trigonal SnPbSeTe (P3m1) by rVV10 -> average volume per atom 37.7 Å^3/atom
Ba2IrHgN (P4/mmm) by HISS -> minimum optical phonon frequency ω_min at the Γ point (imaginary modes negative) 26.73 cm⁻¹
rhombohedral As2O3 (R3m) by MACE-MPA-0 (machine-learned potential) (remark: doubtful: it includes the strain energy of another functional's geometry) -> enthalpy of formation -1.25 eV per atom [lab value: As2O3 (phase not stated): formation enthalpy -154.1 kcal/mol (298 K)]
tetragonal Ag3Hf5 (P4/mmm), using the Hf5Zn3 cell parameters by DFT (PBEsol) -> electronic DOS in a window of about ±0.2 eV centered on the Fermi energy 0.681 states/eV per atom
MnCr4Al (F-43m) by DFT-LDA -> electronic DOS in a window of about ±0.2 eV centered on the Fermi energy 0.922 states/eV per atom, spin polarisation of the electronic states near the Fermi level 28.96 %, largest local magnetic moment (spin contribution) 1.640 μB
tetragonal In2CoS4 (I-4) by DFT (PBEsol) -> hole effective mass (harmonic mean over directions) 1.069 m₀, largest local magnetic moment (spin contribution) 2.070 μB
tetragonal ordered RhIn0.2Al0.8 (P4/mmm) by PET-OMat-S (machine-learned potential) -> enthalpy of formation -0.94 eV per atom
CaTlO6I (P312), on the lattice of BaTlO6I by HSE06 hybrid DFT -> computed bandgap 2.96 eV
BaGe2As2 (P42mc), +3% shear strain between [001] and [100] by DFT (PBEsol) -> ΔE vs. the undeformed cell 2.284 meV atom⁻¹, τ_shear 0.927 GPa
orthorhombic FeZr2Hf4As2 (Amm2), -1% [010] uniaxial strain by HSE06 hybrid DFT -> computed bandgap 0.00 eV
orthorhombic PtCo2SiGe (Amm2), P = 2 GPa by DFT (PBEsol) -> length of lattice vector a 5.093 angstrom, length of lattice vector b 3.447 angstrom, lattice constant c 7.795 angstrom, density ρ 10.04 g cm⁻³, mean nearest-neighbour distance 2.360 angstrom, distance from cobalt to the closest atom in its first coordination shell 2.303 angstrom
tetragonal Ag2Pd5Se (I4mm) by HSE03+SOC -> average volume per atom 16.4 Å^3/atom
monoclinic AgCuLi6Fe2 (Cm) by r2SCAN meta-GGA -> average volume per atom 14.9 Å^3/atom
tetragonal Rh2PuSi2 (I4/mmm), +3% isotropic strain within the (100) plane by DFT (PBEsol) (remark: not the ground state) -> electronic DOS in a window of about ±0.2 eV centered on the Fermi energy 1.615 states/eV per atom, spin polarisation of the electronic states near the Fermi level 72.52 %, largest local magnetic moment (spin contribution) 5.047 μB, ΔE vs. the undeformed cell 21.72 meV atom⁻¹, average in-plane stress (tensile positive) 6.858 GPa
tetragonal NiGeO2 (P4/nmm) by PBEsol+DMFT -> computed bandgap 1.97 eV
monoclinic Ta5S8 (C2/m), under biaxial strain of +2.4% in the (100) plane, other dimensions fixed by rev-vdW-DF2 -> electronic DOS in a window of about ±0.4 eV centered on the Fermi energy 0.406 states/eV per atom, ΔE vs. the undeformed cell 15.99 meV atom⁻¹, average in-plane stress (tensile positive) 5.781 GPa
hexagonal Fe3CrNb2 (P63/mmc) by DFT-LDA (remark: doubtful: it includes the strain energy of another functional's geometry) -> enthalpy of formation -0.22 eV per atom
monoclinic ordered Al2Te1.5S1.5 (Cm) by r2SCAN meta-GGA -> average volume per atom 28.1 Å^3/atom
monoclinic AgPt2Ru3 (Cm), -1% isotropic strain within the (001) plane by PET-OMAD-S (machine-learned potential) -> average volume per atom 14.2 Å^3/atom
ScFe3B2 (P6/mmm) by PET-OMat-S (machine-learned potential) -> average volume per atom 10.6 Å^3/atom
Lu (P63/mmc), +0.75% uniaxial strain along [11-20] by r2SCAN+rVV10 -> electronic DOS in a window of about ±0.2 eV centered on the Fermi energy 1.644 states/eV per atom, Fermi-surface average of v_F 3.046 10⁵ m/s
tetragonal Ir3Co13 (P4/mmm) by HSE06 hybrid DFT -> electronic DOS in a window of about ±0.4 eV centered on the Fermi energy 0.355 states/eV per atom, spin polarisation of the electronic states near the Fermi level -37.44 %, largest local magnetic moment (spin contribution) 2.227 μB
C8H26Al2N4 (P-1) by GW (G0W0 from PBE) -> computed lowest direct bandgap 6.141 eV
TaCu5 (C2/m) by DFT (PBEsol) -> electronic DOS in a window of about ±0.2 eV centered on the Fermi energy 0.385 states/eV per atom, Voigt–Reuss–Hill shear modulus 53.71 GPa, Young's modulus (Voigt–Reuss–Hill average) 146.2 GPa, Poisson's ratio ν_H in the Hill approximation 0.361, longitudinal sound speed in the polycrystalline material 4.730 km s⁻¹, isotropic aggregate V_S 2.206 km s⁻¹